Crystal	Space group	Theory	Elastic Debye temperature [K]
In3Ag7Au2	No. 38	PET-MAD-S 1.6 (machine-learned potential)	168.2
In6SbAs4P	No. 8	GFN1-xTB (tight binding)	176.5
GaIn5As6	No. 8	PET-OMat-S (machine-learned potential)	243.4
AlIn2Cu3O6	No. 12	DFT-PBEsol	401.8